Calculations on the band of the antisymmetric deformation of SiH3 bonded to N (2 modes per cell) at the reacting site after the step N-H* + SiH3(NiPr2) → N-SiH3* + HNiPr2 on β-Si3N4(0001) with 6.0 NH2 and 6.0 NH per nm² (1.5 nm² cell) with rev-vdW-DF2 (remark: such values missed their lab check in r2SCAN+rVV10; the product may have lower forms) yield an intensity-weighted harmonic frequency ΣI_iω_i/ΣI_i of 922 cm-1.
With rev-vdW-DF2, we obtain for the band of the rock of CH3 bonded to Si (the lower in wavenumber of 2 such; 2 modes per cell) on amorphous SiO2 with 4.1 Si-CH3 per nm² (1.5 nm² cell) (remark: such values missed their lab check in r2SCAN+rVV10; one small patch, and a learned potential made the glass) an intensity-weighted harmonic frequency ΣI_iω_i/ΣI_i of 715 cm-1.
Calculations on the band of the C-C stretch of CH bonded to two C and Hf (2 modes per cell) at the reacting site after the step Si-H* + HfCp(NMe2)3 → Si-Hf(C5H5)(NMe2)2* + HNMe2 on H-passivated Si(100)-2×1 surface made up of H–Si–Si–H dimers (1.2 nm² cell) with PBEsol (remark: the product may have lower forms) yield an intensity-weighted harmonic frequency ΣI_iω_i/ΣI_i of 1375 cm-1.
Calculations on a nearest-neighbor Va_{O}–Hᵢ pair in o-hafnium oxide (Pca2₁, #29) (charge +1, at a 3-fold site of O, C1 symmetry, local vibrational mode: the 2nd highest of 3) with HSE06 at r2SCAN's lattice (remark: the H fills the vacancy) yield a harmonic vibrational wavenumber of 987 cm-1.